Calculated properties

Q: What does LC-ωPBE-D3(BJ)/SMD//B3LYP-D4 with no outer waters and a literature proton hydration energy give for the loss of H⁺ from HNO2 to give NO2⁻ in water (ligand, in any protonation state: nitrite) (remark: the same calculation in ωB97M-V/SMD missed its lab check; the method's mean absolute error on like measurements is 3.8 log units)?
A: The negative base-10 logarithm of the acid dissociation constant at 25 °C is 3.5.

Task: estimate the DFT (PBEsol) result for anatase-phase TiO2 with 2 Gd substituted for Ti and 1 O atom removed in a cell of 8 formula units (most stable of the configurations tested, unstressed, P1 space group) (remark: not checked against measurements; the anatase cell is probably only metastable; the anatase cell is partly reconstructed).
Answer: lowest Γ-point optical phonon frequency (23-atom cell, no LO-TO splitting) 60 cm⁻¹ and ω_max(Γ) (optical modes, 23-atom cell, no LO-TO splitting) 888 cm⁻¹

Task: estimate the r2SCAN-D4//ωB97X-D3(BJ) result for the gas-phase ion-pair formation e⁻ + HfCl2(OiPr) → HfCl(OiPr)⁺ + Cl⁻ + e⁻ (remark: not checked against measurements).
Answer: thermodynamic energy threshold E_thr at 0 K 8.31 eV

Q: What does r2SCAN+rVV10 give for perovskite SrTiO3 with 1 Sr replaced by La and 1 O by N in a supercell of 8 formula units (most stable of the configurations tested, unstressed, P1 space group) (remark: not checked against measurements)?
A: The La-site ECoN is 10.9, the largest deviation of La from its ideal lattice site is 0.07 Å, the average Ti bond length is 1.956 Å, the minimum bond length around Ti is 1.881 Å, the Ti-site ECoN is 5.9 and the largest deviation of Ti from its ideal lattice site is 0.10 Å.